## Pt-Al compound PtAl$_{2}$ [Fm$\bar{3}$m], fluorite structure, (001)[110] shear, other stress components relaxed
DFT (PBEsol) results
remark: the same calculation in r2SCAN missed its lab check; in r2SCAN an instability sets in before the peak; the crystal gives way abruptly
ideal shear strength (ISS) taken as the first peak in true stress: 9.31 GPa

## zirconium carbide (ZrC) [Fm$\bar{3}$m], under (001)[110] shear, all other stress components relaxed
DFT (PBEsol) results
remark: the same calculation in r2SCAN missed its lab check
ideal shear strength (ISS) taken as the first peak in true stress: 27.5 GPa

## GeTe [R3m], polar rhombohedral phase, resolved shear on (01$\bar{1}$$\bar{1}$) in [10$\bar{1}$1], other stresses zero
DFT (PBEsol) results
remark: the same calculation in r2SCAN missed its lab check; the functionals may not fail in the same way; the crystal gives way abruptly
ideal shear strength (ISS) taken as the first peak in true stress: 0.35 GPa

## Pd-Al compound Pd$_{2}$Al$_{3}$ [P$\bar{3}$m1], D513, (10$\bar{1}$1) plane sheared toward [$\bar{1}$2$\bar{1}$0], other stresses relaxed
r2SCAN meta-GGA results
remark: this method missed its lab check; the indices depend on the axes' setting, which may be turned 180° about c from the usual one; in r2SCAN an instability sets in before the peak
ideal shear strength (ISS) taken as the first peak in true stress: 14.1 GPa
ratio of ideal shear strength to shear modulus: 0.178